{"compound": "LiNbO2 (lithium niobite)", "space_group": "R3m, no. 160", "system": "at 600 kelvin", "method": "r²SCAN", "cubic-to-harmonic force ratio in percent at classical thermal displacements": 16, "percent 4-phonon contribution to τ⁻¹ of heat-carrying phonons": 27, "wave-like tunneling share of κ_L in percent": 4}
{"compound": "Al2 Au1 Cu1 O4", "space_group": "P-6m2, no. 187", "system": "at 600 kelvin", "method": "r²SCAN", "cubic-to-harmonic force ratio in percent at classical thermal displacements": 19, "percent 4-phonon contribution to τ⁻¹ of heat-carrying phonons": 13, "wave-like tunneling share of κ_L in percent": 3}
{"compound": "Ga2GeO5", "space_group": "Pnnm", "system": "at 600 K", "method": "r²SCAN", "cubic-to-harmonic force ratio in percent at classical thermal displacements": 20, "percent 4-phonon contribution to τ⁻¹ of heat-carrying phonons": 26, "wave-like tunneling share of κ_L in percent": 41}
{"compound": "AgMgCr4Se8", "space_group": "F-43m", "system": "at 300 K", "method": "r²SCAN", "cubic-to-harmonic force ratio in percent at classical thermal displacements": 19, "percent 4-phonon contribution to τ⁻¹ of heat-carrying phonons": 8, "wave-like tunneling share of κ_L in percent": 3}